Q: What does HSE06 give for the (100) surface of HfRhNiZn [I-4m2] (10.1 Å film)?
A: The DOS near EF (about ±0.2 eV) is 0.403 states/eV per atom.

Q: What does r²SCAN give for CoPt4 [C2/m]?
A: The length of lattice vector a is 8.675 Å, the unit-cell parameter b is 3.897 Å and the lattice parameter c is 6.134 Å.

Task: estimate the r²SCAN result for the (11-20) SrSbAsO6 surface [P312] (7.7 Å slab).
Answer: electron affinity 4.55 eV

Task: estimate the GGA-PBEsol result for Rh at the Co position (Rh_Co) in Cr2Co [I4/mmm] (1 out of 9).
Answer: DOS near EF (about ±0.4 eV) 0.992 states/eV per atom

Q: What does GGA-PBEsol give for a neutral Rh interstitial in BaIrRhO6 [P312] (27-atom cell) (remark: doubtful: the average over energy may be far from the value at the Fermi level itself, and can even change the other way)?
A: The DOS near EF (about ±0.4 eV) is 0.581 states/eV per atom.

Q: What does r²SCAN give for Si at the Ga position (Si_Ga) in AuZn4Ga [P4/mmm] (1 out of 4) (remark: doubtful)?
A: The substitution energy is 0.65 eV.

Q: What does HSE06 give for a neutral Zr-site vacancy (V_Zr) (site 3 of 4) in ScZr9In2 [P4/mmm] (24-atom host supercell)?
A: The DOS near EF (about ±0.4 eV) is 0.827 states/eV per atom.

Task: estimate the evGW0@PBEsol result for Au2SiO3 [Cc].
Answer: theoretical VBM–CBM gap 2.42 eV

Q: What does mBEEF give for the (11-20) Sc2SbSe surface [P-6m2] (3.9 Å slab) (remark: doubtful: it includes the strain energy of another functional's geometry)?
A: The surface energy is 0.55 J/m².

Q: What does r²SCAN give for the (11-20) Ti4InSiC2 surface [P-6m2] (4.6 Å slab)?
A: The DOS near EF (about ±0.2 eV) is 0.543 states/eV per atom.

Task: estimate the r²SCAN result for Ru at the Sc position (Ru_Sc) in wolframite-type ScTaO4 [P2/c] (1 out of 4).
Answer: substitution energy 8.06 eV

Task: estimate the r²SCAN result for the (100) AuCu2NiSn2 surface [C2/m] (19.5 Å slab).
Answer: surface energy 0.89 J/m²

Task: estimate the LDA result for neutral interstitial N (N_i) in TaNb2Ir [P4_2/mmc] (32-atom simulation cell, with respect to the elemental phases) (remark: doubtful: it includes the strain energy of another functional's geometry).
Answer: formation energy E_f -1.07 eV

Q: What does HSE06 give for B at the N position (B_N) (next to 2 Ti and 4 Zr) in HfZr4TiN6 [Pm] (1 out of 12)?
A: The substitution energy is 1.93 eV.

Q: What does SevenNet-l3i5 (machine-learned potential) give for Zn at the Cu position (Zn_Cu) (site 1 of 4) in Pt5Cu4 [P1] (1 out of 16)?
A: The substitution energy is -0.71 eV.

Q: What does r²SCAN+D3(BJ) give for TaSn2S3Te3 [Cm]?
A: The volume per atom is 27.7 Å^3/atom.

Task: estimate the N12 result for the (110) surface of Sc2ZnGa [Fm-3m] (11.7 Å film).
Answer: workfunction 3.62 eV

Task: estimate the LDA result for B at the C position (B_C) (next to 4 Ge) in SnGe5C2 [Cm] (1 out of 8) (remark: doubtful: it includes the strain energy of another functional's geometry).
Answer: substitution energy -1.47 eV

Task: estimate the HSEsol result for the (110) TiAgZnIn surface [P4mm] (4.2 Å slab).
Answer: workfunction 4.26 eV

Task: estimate the PET-OMat-S (machine-learned potential) result for the (10-10) SrPtZn surface [P-62m] (12.5 Å slab).
Answer: surface energy 0.66 J/m²

Task: estimate the HSE06 result for Mg8La [I4/mmm].
Answer: DOS near EF (about ±0.2 eV) 0.329 states/eV per atom

Task: estimate the GGA-PBEsol result for a neutral Cu vacancy in MnCu2Al Heusler alloy [Fm-3m] (32-atom cell).
Answer: mean outward displacement of first-shell atoms from the defect site -0.090 Å and largest host-atom relaxation distance 0.102 Å

Task: estimate the HSE12s result for the (11-20) surface of Y2RhZn6 [P-3m1] (11.1 Å film).
Answer: theoretical VBM–CBM gap 0.00 eV

Q: What does GGA-PBEsol give for a neutral Sb self-interstitial (Sb_i) in Sn4Sb3Te [Cmmm] (32-atom host supercell)?
A: The DOS near EF (about ±0.4 eV) is 0.444 states/eV per atom.